Calculated properties

optB88-vdW run on In8Mg3Ca3 (C2/m), neutral V_Ca center (17-fold site), vs. pure elements, 28 atoms/cell (remark: doubtful: it includes the strain energy of another functional's geometry) finished: formation energy = 1.93 eV
DFT (PBEsol) run on ZrHf3C2N2 (P4mm), neutral V_Hf center (site 3 of 3), vs. pure elements, 32 atoms/cell (remark: doubtful) finished: formation energy = 4.63 eV
SevenNet-l3i5 (machine-learned potential) run on ZnLi4N2 (R-3m), neutral V_N center, vs. pure elements, 28 atoms/cell finished: formation energy = 1.67 eV
r²SCAN-L run on Ge2Si7C (R3m), neutral V_Si center (site 5 of 7), vs. pure elements, 30 atoms/cell (remark: doubtful: it includes the strain energy of another functional's geometry) finished: formation energy = 1.17 eV
DFT (PBEsol) run on ZnCo2Rh9 (P4/mmm), neutral V_Co center, vs. pure elements, 48 atoms/cell finished: formation energy = 1.95 eV
DFT (r2SCAN) run on RuLiF6 (P312), neutral Li_i center, vs. pure elements, 24 atoms/cell finished: formation energy = -4.53 eV
MACE-MPA-0 (machine-learned potential) run on In2YRbCl6 (R3), neutral Y_i center, vs. pure elements, 30 atoms/cell finished: formation energy = 0.20 eV
DFT (LDA) run on BiSnRb (P6_3mc), neutral O_i center, vs. pure elements, 24 atoms/cell (remark: doubtful: it includes the strain energy of another functional's geometry) finished: formation energy = -2.87 eV
DFT (PBEsol) run on Al2WTi4C3 (R3m), neutral V_Ti center (site 3 of 4), vs. pure elements, 40 atoms/cell finished: formation energy = 5.84 eV
DFT (r2SCAN) run on Zn6Mg2S7Se (Cm), neutral V_S center (site 4 of 7), vs. pure elements, 32 atoms/cell finished: formation energy = 4.26 eV
SevenNet-l3i5 (machine-learned potential) run on Ru2YbP2 (I4/mmm), neutral V_P center, vs. pure elements, 25 atoms/cell finished: formation energy = 3.83 eV
WC run on PtRb2Br2I4 (I4/mmm), neutral Br_i center, vs. pure elements, 36 atoms/cell (remark: doubtful: it includes the strain energy of another functional's geometry) finished: formation energy = -0.24 eV
SCAN run on Ga6PAs4Sb (Pm), neutral Sb_As center (site 4 of 4), vs. pure elements, 24 atoms/cell (remark: doubtful: it includes the strain energy of another functional's geometry) finished: formation energy = 0.75 eV
DFT (r2SCAN) run on Pb3Hf2TiO9 (P3m1), neutral Ti-on-Pb antisite (site 1 of 3), 30-atom cell, from the pure elements finished: formation energy = -0.47 eV
hybrid DFT (HSE06) run on In3SbSe2 (I4/mmm), neutral In_Se center, vs. pure elements, 30 atoms/cell (remark: doubtful: it includes the strain energy of another functional's geometry) finished: formation energy = 1.31 eV
vdW-DF2 run on Cu2AuPd5 (I4/mmm), neutral C_i center, vs. pure elements, 32 atoms/cell (remark: doubtful: it includes the strain energy of another functional's geometry) finished: formation energy = 2.84 eV
PBEsol+D3(BJ) run on Au3K3As2 (R-3m), neutral Au_As center, vs. pure elements, 32 atoms/cell (remark: doubtful: it includes the strain energy of another functional's geometry) finished: formation energy = 1.78 eV
DFT (r2SCAN) run on BiSc6O12 (R-3), neutral V_O center (3-fold site), vs. pure elements, 38 atoms/cell finished: formation energy = -0.84 eV
hybrid DFT (HSE06) run on natisite-type TiNa2GeO5, neutral V_Ge center, vs. pure elements, 36 atoms/cell finished: formation energy = 12.56 eV
AM05 run on La2CuZnSi2 (P-6m2), neutral La vacancy, 24-atom cell, from the pure elements (remark: doubtful: it includes the strain energy of another functional's geometry) finished: formation energy = 4.16 eV
AM05 run on Al3Ni3PtCo (Pm), neutral Al_Ni center (site 2 of 3), vs. pure elements, 24 atoms/cell (remark: doubtful: it includes the strain energy of another functional's geometry) finished: formation energy = 0.23 eV
DFT (PBEsol) run on HfSSe, neutral Se-on-Hf antisite (next to 2 S and 4 Se) in a sheet, 36-atom cell, from the pure elements finished: formation energy = 5.01 eV
DFT (PBEsol) run on Mo8Ti2Ge3Si3 (P1), neutral V_Ge center (next to 2 Ge and 8 Mo), vs. pure elements, 32 atoms/cell (remark: doubtful: it relaxed to a cell whose proportions differ from the given one's by over 8%) finished: formation energy = 1.02 eV
r²SCAN+SOC run on Pd4La2As3Te (P-4m2), neutral As_Pd center (site 3 of 3), vs. pure elements, 30 atoms/cell (remark: doubtful: it includes the strain energy of another functional's geometry) finished: formation energy = 1.51 eV